Simulation summary

Si2N2O, recoiling O atom, sinoite structure, axes c < b < a, bonded to 2 Si, 200-atom cell at 0 K, kicked along [-0.15 1 0.99], 64° from pointing at a bonded neighbour, on a line that passes 0.7 Å from the O atom 3.3 Å ahead, one trajectory after a recoil of 15.7 eV by r²SCAN molecular dynamics => number of N lattice sites left unoccupied 0.00, number of O lattice sites left unoccupied 1, number of Si lattice sites left unoccupied 0.00, final N_int + N_off-site + N_antisite 2, number of atoms that replaced another atom of the same element 0.00, final PKA displacement 2.8 Å